First-principles data

With r2SCAN, we obtain for ordered Cs₀.₅Na₀.₅N₃ (space group R3̄m) a formation energy of -0.10 eV per atom.
With PBE, we obtain for SrAcTl2 (space group Fm-3m) a formation energy of -0.40 eV per atom.
As measured, InS (Pnnm) has a formation enthalpy of -33.6 kcal/mol (298 K, combustion calorimetry). Calculations on indium(II) sulfide (space group Pnnm) with PBE yield a formation energy of -0.52 eV per atom.
With r2SCAN, we obtain for Ba₂CaHNbO₆ (space group Cm) a formation energy of -2.91 eV per atom.
Calculations on rhombohedral caesium germanium iodide with vdW-DF-cx yield a formation energy of -0.86 eV per atom.
With r2SCAN, we obtain for GeSbTa (space group P4/nmm) a formation energy of -0.21 eV per atom.
Calculations on NaPSn (space group R3m) with r2SCAN yield a formation energy of -0.37 eV per atom.
Calculations on Ba₃I₈Tl₂ (space group P1) with r2SCAN+rVV10 yield a formation energy of -1.64 eV per atom.
Calculations on KTlO (space group R3m) with r2SCAN+rVV10 yield a formation energy of -1.09 eV per atom.
With r2SCAN+rVV10, we obtain for Cl₆NaTaXe₂ (space group Fm3̄m) a formation energy of -1.40 eV per atom.
With r2SCAN, we obtain for Ta6AuAl (space group Pm-3) a formation energy of -0.12 eV per atom.
Calculations on ScInTe2 (space group R-3m) with r2SCAN+rVV10 yield a formation energy of -0.99 eV per atom.
Calculations on P₄RuSi₄ (space group P1) with r2SCAN+rVV10 yield a formation energy of -0.42 eV per atom.
Calculations on AsRuTa (space group F4̄3m) with r2SCAN yield a formation energy of -0.52 eV per atom.
Calculations on IrLiRh₃Y (space group R3m) with r2SCAN yield a formation energy of -0.47 eV per atom.
Calculations on BeRu₂Zr (space group Fm3̄m) with LDA yield a formation energy of -0.23 eV per atom.
Experimentally, LiBeF3 (phase not stated) has a formation enthalpy of -394.55 kcal/mol (298 K). Calculations on LiBeF3 (space group P-421c) (no spin) with r2SCAN+rVV10 yield a formation energy of -3.36 eV per atom.
Calculations on CdZn2PBr3 (space group Pm) with r2SCAN+rVV10 yield a formation energy of -0.74 eV per atom.
Calculations on LiNO₃·H₂O (space group P1) with vdW-DF3-opt2 yield a formation energy of -1.09 eV per atom.
With r2SCAN, we obtain for PtRa₂ (space group Fd3̄m) a formation energy of -0.64 eV per atom.
With r2SCAN+D4, we obtain for Cl₂O₅W₂ (space group Fmm2) a formation energy of -2.04 eV per atom.
With r2SCAN, we obtain for Sc2TcCu (space group Fm-3m) a formation energy of -0.24 eV per atom.
With r2SCAN+rVV10, we obtain for I₆LaLiRb₂ (space group I4/m) a formation energy of -1.65 eV per atom.
With r2SCAN, we obtain for KNbO2 (space group P63/mmc) a formation energy of -2.33 eV per atom.